HSE06 gives Nb3BrCl7 [Cm, #8] a computed band gap of 0.99 eV. r²SCAN+rVV10 predicts that Sr2AgBiS4 [P2/m, #10] has a computed band gap of 1.25 eV. HSE06 gives CaZr(AsO4)2 [C2/m] a computed band gap of 4.95 eV. HSE06 gives C2H2Cs2N10 [P212121, #19] a computed band gap of 5.40 eV. HSE06 predicts that Ag2MnS3 [Cc, #9] has a computed band gap of 0.00 eV. HSE06 gives HgGaSbTe [R3m, #160] a computed band gap of 0.23 eV. HSE06 predicts that RaPdCl5 [Immm, #71] has a computed band gap of 1.42 eV. HSE06 predicts that Cu2VS4 [P-42m, #111] has a computed band gap of 0.00 eV. HSE06 predicts that LaAgMgFeO6 [Pc, #7] has a computed band gap of 1.37 eV. HSE06 predicts that Sr3Ge2As4 [C2/c, #15] has a computed band gap of 1.21 eV. r2SCAN predicts that Hf2Cr4Ge5 [Ibam, #72] has a computed band gap of 0.00 eV. HSE06 predicts that Ba2Cu3O4I2 [I4/mmm, #139] has a computed band gap of 1.88 eV. HSE06 gives Pd8Bi2Te [C2/m] a computed band gap of 0.00 eV. HSE06 gives TiFe2Pt9 [P4/mmm, #123] a computed band gap of 0.00 eV. HSE06 gives Na4SrCl6 [Cmcm, #63] a computed band gap of 6.49 eV. r²SCAN+rVV10 predicts that Sr8AgBi5 [I-4, #82] has a computed band gap of 0.93 eV.